Computed values

According to HSE06 on r2SCAN geometries, the Frank partial of vacancy type in InAs [F-43m] (Burgers vector 1/3⟨111⟩, line along ⟨110⟩, fault plane (111), lowest core structure found, dipole array with cores 16 Å apart) (remark: not checked against measurements; the cell has little or no gap, so it may not be converged; a split core, whose energy depends on the cell) has a line energy (core, elastic and stacking fault parts, mean of the As and In cores) of 0.705 eV/Å.

At the HSE06 on r2SCAN geometries level, the sessile Lomer edge dislocation in cadmium(II) telluride (CdTe) [F-43m] (Burgers vector 1/2⟨110⟩, line along ⟨110⟩, glide plane (001), lowest core structure found, dipole array with cores 23 Å apart) (remark: not checked against measurements; the cell has little or no gap, so it may not be converged; the crystal between the cell's cores is strongly sheared) shows a line energy (core and elastic parts, mean of the Cd and Te cores) of 0.698 eV/Å.